MnFeNi4Ga2 (P4/mmm), +3% uniaxial strain along [001] by r²SCAN -> net magnetic moment μ 1.1 μB/atom
Rb2NiF4 (I4/mmm, tetragonal), parallel magnetic moments by HSE06 -> net magnetic moment μ 0.3 μB/atom
KNp2Te6 (Immm, orthorhombic), +3% (001) biaxial strain by WC (remark: doubtful: the k-mesh, or the interpolation on it, may be too coarse) -> net magnetic moment μ 0.7 μB/atom
NbCo4Pt (F-43m, cubic), (001)-plane biaxial strain: +3%, cell clamped out of plane by HSE06 -> net magnetic moment μ 1.2 μB/atom
BaCrMoO6 (Cm) by HSE06 -> net magnetic moment μ 0.2 μB/atom
Ir3Fe (Cmcm, orthorhombic), (001)-plane biaxial strain: +2%, cell clamped out of plane by HSE06 -> net magnetic moment μ 0.0 μB/atom
V4Ru3Co (P4/mmm, tetragonal) by AM05 -> net magnetic moment μ 0.2 μB/atom
Sc2IrCrO8 (Cmmm, orthorhombic) by r²SCAN -> net magnetic moment μ 0.3 μB/atom
La2MnCo3P4 (P-4m2), on the lattice of La2MnIr3P4 by HISS -> net magnetic moment μ 0.7 μB/atom
ErOF (R-3m) by DD-r2SCANH -> net magnetic moment μ 1.0 μB/atom
Ru3Co2 (I4/mmm, tetragonal), +2.4% [001] uniaxial strain, lateral dimensions fixed by r²SCAN (remark: doubtful: it relaxed to a cell whose proportions differ from the given one's by over 8%) -> net magnetic moment μ 1.1 μB/atom
AgMn2SbTe4 (I-42m), on the lattice of AgCu2SbTe4 by r²SCAN -> net magnetic moment μ 1.2 μB/atom